DFT results

With r²SCAN, we obtain for VTi₂O₆ (001) [Pnnm] (12.4 Å film) a VBM depth below vacuum of 4.43 eV.
With PBEsol, we obtain for a nanosheet of As₂O₃ (arsenic trioxide) a VBM depth below vacuum of 6.13 eV.
With SCAN+rVV10, we obtain for the (001) surface of MgB₄ (magnesium tetraboride) [Pnma] (7.4 Å film) a VBM depth below vacuum of 3.78 eV.
With LDA, we obtain for CdMg₂S₂Se (100) [Cmc2₁] (18.5 Å film) a VBM depth below vacuum of 6.17 eV.